Computed values

Si0.5Ge0.5(100)-(2×1) bearing one H on each dimer atom, following adsorption of 3.3 HF per square nanometre, surface area of 1.23 nm² per cell
functional: HSE06//r²SCAN+rVV10
remark: a rebuilt layer, which a real surface needn't reach; one random arrangement of the alloy; r2SCAN+rVV10 missed its lab check on level shifts
shift of the vacuum level from the unmodified surface (against the potential deep in the slab): 0.43 eV

initially bare anatase TiO2(101), after replacing 0.9 O per nm² by 2 F each, 1.16 nm² cell
functional: r²SCAN+rVV10
shift of the vacuum level from the unmodified surface (against the potential deep in the slab): 0.38 eV

initially unpassivated, dimerized silicon (100) in the buckled p(2×2) structure, after adsorbing 5.1 fluorine atoms per nm², surface area of 1.18 nm² per cell
functional: rev-vdW-DF2//r²SCAN+rVV10
remark: r2SCAN+rVV10 missed its lab check on level shifts
shift of the vacuum level from the unmodified surface (against the potential deep in the slab): 0.93 eV

bare HfO2(001) (monoclinic, rearranged, 11.4 O replaced per nm², 2 F added per O removed), surface area of 1.05 nm² per cell
functional: rev-vdW-DF2//r²SCAN+rVV10
remark: a rebuilt layer, which a real surface needn't reach
shift of the vacuum level from the unmodified surface (against the potential deep in the slab): -0.44 eV

hydroxylated bixbyite In2O3(111) surface bearing 3.4 bridging OH/nm², after 2.3 OH/nm² were substituted by Br, surface area of 1.78 nm² per cell
functional: RPBE//r²SCAN+rVV10
shift of the vacuum level from the unmodified surface (against the potential deep in the slab): 1.22 eV

silanol-terminated α-cristobalite SiO2(101) (4.9 single silanols/nm²) with 3.7 OH/nm² replaced by F, surface area of 1.63 nm² per cell
functional: r²SCAN+rVV10
shift of the vacuum level from the unmodified surface (against the potential deep in the slab): 0.68 eV

hydroxylated (111) surface of MgO bearing 13.1 bridging OH groups per nm², following uptake of 1.1 HF molecules per nm², surface area of 0.92 nm² per cell
functional: rev-vdW-DF2//r²SCAN+rVV10
remark: a rebuilt layer, which a real surface needn't reach
shift of the vacuum level from the unmodified surface (against the potential deep in the slab): 0.44 eV

O-adsorbed monolayer MoS2 at a coverage of 8.6 O nm⁻², surface area of 1.40 nm² per cell
functional: RPBE//r²SCAN+rVV10
remark: a rebuilt layer, which a real surface needn't reach
shift of the vacuum level from the unmodified surface (against the potential deep in the slab): 1.14 eV